* C19H13ClN2O2 in P-1, #2: r2SCAN+rVV10 n-type DOS effective mass 6.6 mₑ, 300 K effective density of conduction-band states N_C 4.3e+20 cm^-3, energy offset of the second conduction band from the first 0.16 eV, hole effective mass m_p* 22 mₑ, valence band DOS mass 9.0 mₑ, effective density of states in the valence band at 300 K 6.8e+20 cm^-3
* V3Au2 in I4/mmm: r2SCAN interband part of Im ε(ω) at a photon energy of 3 eV 16, interband part of Im ε(ω) at a photon energy of 5 eV 9.5
* Sc2ZrCo in Cmcm, #63: r2SCAN ρ × λ (worst axis) 52.3 ×10⁻¹⁶ Ω m²
* C17H12FNO3 in P21, #4: r2SCAN+rVV10 number of electrons in occupied 2p states per C atom 2.7, barycentre of the filled part of the C 2p band referenced to the valence band edge E_v -5.09 eV, number of electrons in occupied 1s states per H atom 0.7, barycentre of the filled part of the H 1s band referenced to the valence band edge E_v -5.92 eV, number of electrons in occupied 2p states per O atom 4.3, barycentre of the filled part of the O 2p band referenced to the valence band edge E_v -4.95 eV